## Rb4KH5 in R-3m, -1% biaxial strain in the (0001) plane
HSE06 results
calculated bandgap energy: 3.94 eV

## Hf2 S1 Se5 Zr1 in P3m1, trigonal, -0.5% strain applied along the [11-20] axis
r²SCAN0 results
calculated bandgap energy: 1.90 eV

## Pd1 Ti5 in Cmmm, orthorhombic, +3% axial strain along [100] at fixed cross-section
LDA results
calculated bandgap energy: 0.00 eV

## Ba2NiTeO6 in Fm-3m
HSE06 results
remark: not the ground state
calculated bandgap energy: 3.41 eV